{"compound": "SrMg2PtGa", "system": "(100) film, about 9 Å thick, with Si for the outermost Ga", "method": "r2SCAN", "work function [eV]": 3.41}
{"compound": "(110) VNiGe surface", "space_group": "No. 62", "system": "film 4.6 angstroms in thickness", "method": "r²SCAN+rVV10", "work function [eV]": 4.68}
{"compound": "(10-10) Y2Pt3Cu surface", "space_group": "No. 194", "system": "film 9.4 angstroms in thickness", "method": "r2SCAN", "work function [eV]": 3.49}
{"compound": "(100) MoIr2 surface", "space_group": "No. 62", "system": "film 9.5 angstroms in thickness", "method": "r2SCAN", "work function [eV]": 4.88}
{"compound": "(110) Ti2RuAu surface", "space_group": "No. 123", "system": "film 6.4 angstroms in thickness", "method": "BEEF-vdW", "work function [eV]": 4.39}
{"compound": "YZr5N6", "space_group": "C2/m", "system": "(010) surface, 4.9 Å film", "method": "LDA", "remark": "doubtful", "work function [eV]": 3.55}
{"compound": "AuZn5", "space_group": "P21/m", "system": "(010) surface, 12.0 Å film", "method": "HSE06", "work function [eV]": 3.94}
{"compound": "(100) BaAg4Sb2 surface", "space_group": "No. 136", "system": "film 4.2 angstroms in thickness", "method": "r2SCAN", "work function [eV]": 3.94}
{"compound": "KNa2Sb", "system": "slab cut parallel to the (110) plane, roughly 8 Å in thickness, outermost Na sites occupied by In", "method": "PBEsol", "remark": "doubtful", "work function [eV]": 3.01}
{"compound": "Y6CSe5", "space_group": "C2/m", "system": "(010) surface, 5.9 Å film", "method": "r2SCAN", "work function [eV]": 2.76}
{"compound": "(110) Ti3NbFe2 surface", "space_group": "No. 123", "system": "film 10.4 angstroms in thickness", "method": "r2SCAN", "work function [eV]": 4.28}
{"compound": "(10-10) FeAl6Ge2 surface", "space_group": "No. 189", "system": "film 11.7 angstroms in thickness", "method": "v2-sregTM", "work function [eV]": 3.92}
{"compound": "(101) RhPt4Al5 surface", "space_group": "No. 83", "system": "film 5.6 angstroms in thickness", "method": "LDA", "work function [eV]": 4.56}
{"compound": "ErHCl", "space_group": "R-3m", "system": "sheet, 2 layers", "method": "rVV10", "work function [eV]": 4.52}
{"compound": "(010) SrCa5Zn6 surface", "space_group": "No. 65", "system": "film 7.8 angstroms in thickness", "method": "r²SCAN+SOC", "work function [eV]": 3.15}
{"compound": "CuGeP2", "space_group": "I-42d", "system": "(110) surface, 7.5 Å film", "method": "PBEsol", "work function [eV]": 5.02}
{"compound": "(111) L12 AgCu3 surface", "system": "film 8.6 angstroms in thickness", "method": "HSE06", "work function [eV]": 4.50}
{"compound": "(001) Nb2B3 surface", "space_group": "No. 63", "system": "film 9.3 angstroms in thickness", "method": "vdW-DF-C09", "work function [eV]": 4.13}
{"compound": "Ta4NbC5", "system": "(001) film, about 9 Å thick, with Hf for the outermost Ta", "method": "HSE06", "work function [eV]": 3.27}
{"compound": "CoNi2", "space_group": "I41/amd", "system": "(001) surface, 5.2 Å film", "method": "r2SCAN", "work function [eV]": 4.68}
{"compound": "TaVMo", "system": "slab cut parallel to the (100) plane, ~8 Å thick, indexed on the ordered crystal's axes", "method": "HSE06", "work function [eV]": 3.79}
{"compound": "Tm2Au2In", "space_group": "P4/mbm", "system": "(100) surface, 3.9 Å film", "method": "PBEsol", "work function [eV]": 3.35}
{"compound": "(100) La2Sc2Sb2P surface", "space_group": "No. 139", "system": "film 9.6 angstroms in thickness", "method": "r²SCAN+SOC", "work function [eV]": 3.18}
{"compound": "(110) SrCu3Ge2 surface", "space_group": "No. 12", "system": "film 7.8 angstroms in thickness", "method": "r²SCAN+D3(BJ)-ATM", "work function [eV]": 3.44}
{"compound": "(100) VW surface", "space_group": "No. 65", "system": "film 7.7 angstroms in thickness", "method": "PBEsol", "work function [eV]": 3.88}
{"compound": "(101) SrCa2Zn3 surface", "space_group": "No. 123", "system": "film 10.5 angstroms in thickness", "method": "r2SCAN", "work function [eV]": 2.92}
{"compound": "NbPd2", "system": "(110) film, about 9 Å thick, with Hf for the outermost Nb", "method": "r2SCAN", "work function [eV]": 4.31}
{"compound": "(100) NbPt2 surface", "space_group": "No. 71", "system": "film 4.2 angstroms in thickness", "method": "r2SCAN", "work function [eV]": 4.81}
{"compound": "TaIrAl", "space_group": "P-62m", "system": "(10-10) surface, 19.3 Å film", "method": "PBEsol", "work function [eV]": 4.60}
{"compound": "LaAuInGa2", "system": "slab cut parallel to the (100) plane, t_film ≈ 9 Å, surface ∥ parent {100}_tet, Sn replacing the outermost Ga", "method": "r2SCAN", "work function [eV]": 4.08}
{"compound": "CrIrNi", "system": "slab cut parallel to the (010) plane, ~8 Å thick, indexed on the ordered crystal's axes, outermost Cr replaced by W", "method": "HSE06", "work function [eV]": 5.35}
{"compound": "(101) Ti2Rh4Ni2B surface", "space_group": "No. 139", "system": "film 13.2 angstroms in thickness", "method": "r2SCAN", "work function [eV]": 5.23}